Within HSE06 (partly with r²SCAN force constants) + T-matrix and Boltzmann transport, N on O's site in beta-Ga2O3 (space group C2/m) (threefold (two tetrahedral Ga neighbors) O site, neutral, 1 unpaired electron, 1e20 defects/cm³) (remark: the same calculation in r2SCAN missed its lab check; leaves out scattering by the defect's spin or reorientation; the longest shear waves are probably too slow) is found to have an average phonon-defect relaxation rate 1/τ at 1 THz, mass mismatch only of 5.9e-05 ns⁻¹. Within PBEsol (partly with r²SCAN force constants) + T-matrix and Boltzmann transport, the Na_C defect in 3C-silicon carbide (charge +3, Na relaxed off the site, no free-carrier scattering, 1e20 defects/cm³) (remark: the same calculation in r2SCAN missed its lab check on dopants that give free carriers; from a small supercell, whose images affect the defect strongly; rough, as a distortion around the defect is nearly unstable) is found to have an average phonon-defect relaxation rate 1/τ at 2 THz, mass mismatch only of 0.012 ns⁻¹, an average phonon-defect relaxation rate 1/τ at 3 THz, mass mismatch only of 0.065 ns⁻¹, an average phonon-defect relaxation rate 1/τ at 4 THz, mass mismatch only of 0.23 ns⁻¹, an average phonon-defect relaxation rate 1/τ at 6 THz, mass mismatch only of 1.7 ns⁻¹, an average phonon-defect relaxation rate 1/τ at 8 THz, mass mismatch only of 8.2 ns⁻¹ and an average phonon-defect relaxation rate 1/τ at 12 THz, mass mismatch only of 5.2 ns⁻¹.